{"formula": "ZnAu5Cu4", "sg": "P4/mmm", "xc": "r2SCAN", "ρλ along the worst axis [×10⁻¹⁶ Ω m²]": 10.2}
{"formula": "PtSc3C", "sg": "Pm-3m", "xc": "r2SCAN", "volume [Å3/atom]": 17}